Crystal & Space group & System & Method & Largest spin moment on one atom [μB] \\
\hline
cubic Mo$_4$AlS$_8$ & F-43m, cubic & +1.5% biaxial strain in the (001) plane, other dimensions held & DFT-PBE & 0.000 \\
cubic KEuHfWO$_6$ & F-43m, cubic & - & DFT-PBEsol & 6.732 \\
hexagonal CaV$_9$Rh & P6$_3$/mmc, hexagonal & - & DFT-PBE & 0.000 \\
EuAu2B2 & Fddd & - & PBE+U & 6.710 \\
Mn19Fe4C6 & Imm2 & - & DFT-PBE & 2.570 \\
monoclinic Cr$_2$V$_4$O$_{11}$ & C2/m, monoclinic & - & DFT (r2SCAN) & 3.150 \\
monoclinic CaCrCl$_5$ & C2/c, monoclinic & spins ferromagnetic & DFT-PBEsol & 2.659 \\
orthorhombic Li$_2$MnCl$_4$ & Fmmm, orthorhombic & +3% biaxial strain in the (001) plane, other dimensions held & DFT-PBEsol & 4.562 \\